Simulation summary

With r2SCAN meta-GGA, we obtain for hexagonal yttrium gold silicide YAuSi (space group P63/mmc, hexagonal) (remark: In frozen waves, with the same functional and other k-points, the mode nearest to the one at 6 cm⁻¹ lies at 19i, so that frequency is doubtful) a pressure derivative of the highest mode frequency of 4.5 cm-1/GPa, a mode Grüneisen parameter γ of the highest optical phonon of 1.38, a minimum of −∂ln ω_i/∂ln V over modes with ω_i ≥ 50 cm-1 of 0.92 and a K of 99 GPa.
Calculations on MgCoCr4O8 (space group I-4m2) with r²SCAN+U and HSE06 yield a max. longitudinal piezo coefficient e of 0.15 C m⁻², a maximum longitudinal piezoelectric strain constant of 0.8 pC/N, a maximum shear piezoelectric charge constant of 1.5 pC/N, an abs(d_h) of 0.0 pC/N, a largest longitudinal piezoelectric voltage constant of 9.7 mV m/N and a highest thickness coupling coefficient k_t² of 0.1 %.